Computed values

Task: estimate the vdW-DF-cx result for triclinic SbAs₃Se₆ (P-1, triclinic).
Answer: ΔH_f -0.12 eV per atom

Q: What does DFT-PBEsol give for orthorhombic NbRhSi (Pnma, orthorhombic)?
A: The logarithmic average phonon frequency ω_log is 22.1 meV and the λ_ep⟨(ħω)²⟩ is 91 meV².

Q: What does HSE06+D3 give for BiGa2S4 (P4/nnc)?
A: The calculated band gap is 3.25 eV.

Q: What does hybrid DFT (HSE06) give for tetragonal MgBeSn₂P₄ (I-4, tetragonal)?
A: The HSE06 Fermi surface complexity factor for electrons is 2.2, the HSE06 electron effective mass along the lightest direction is 0.24 m0, the HSE06 electron effective mass along the heaviest direction is 0.51 m0, the minimum same-k energy spacing from the lowest conduction band to the next near the conduction band minimum in HSE06 is 0.04 eV, the assured n-type complexity factor calculated with the HSE06 hybrid functional is 1.4 and the assured HSE06 electron DOS effective mass is 0.46 m0.

Q: What does Boltzmann equation in r2SCAN+U give for triclinic GdCuW₂O₈ (P-1, triclinic)?
A: The off-diagonal share of the phonon thermal conductivity at 300 K in an r2SCAN+U BTE calculation is 32.84 % and the mean relative phonon linewidth at 300 K (BTE, r2SCAN+U) is 5.24 %.

Q: What does an optimally tuned hybrid (PBE-based, with a spin-orbit correction) give for Mg4GeSi (R-3m)?
A: The calculated difference between the minimum direct gap and the fundamental gap with the optimally tuned hybrid functional is 0.79 eV.

Q: What does r2SCANh give for rhombohedral ZrSn(BO₃)₂ (R-3, rhombohedral)?
A: The calculated minimum direct band gap is 4.54 eV, the calculated band gap including spin-orbit coupling is 4.43 eV, the ρ_calc is 4.50 g/cm^3 and the decomposition energy ΔE_d (compound minus competing phases) is 95 meV per atom.

Q: What does HSE06+D3 give for HfSe3 (P21/m)?
A: The B (HSE06) is 47 GPa, the modulus of rigidity from HSE06 is 31 GPa and the E (HSE06) is 77 GPa.